DFT results

PET-OMAD-S (machine-learned potential) predicts that ZrAuAl$_2$ [P4/mmm] has a bulk modulus B of 119 GPa.
PBEsol gives RbAgHfF$_6$ [P312] a bulk modulus B of 21 GPa.
r²SCAN+D3(BJ) predicts that HfPt$_3$S$_8$ [P$\bar{3}$m1] has a harmonic mean of the directional hole effective masses of 1.568 m0.
PBEsol+D3(BJ) gives RbAgZnS$_2$ [C2/c] a harmonic mean of the directional hole effective masses of 0.381 m0.
vdW-DF-C09 gives NaBaBi [F$\bar{4}$3m] a formation enthalpy of -0.74 eV per atom.
r²SCAN predicts that Ga$_7$P$_4$As$_3$ [R3m] has a lowest Γ-point phonon frequency excluding acoustic modes (imaginary reported as negative) of 41.20 cm⁻¹, a ⟨ε$_∞$⟩ of 10.19 and a long-wavelength refractive index n$_∞$ averaged over polarisation directions of 3.193.
PBEsol predicts that In$_6$NP$_2$As$_3$ [P3m1] (under biaxial strain of -2% in the (0001) plane) has a mean atomic volume of 24.3 Å3/atom.
rVV10 predicts that PdSe2 [P21/c] (+1% biaxial strain in the (001) plane) has a first-shell Pd bond distance (max.) of 2.533 Å and a strain perpendicular to the (001) plane of -0.992 %.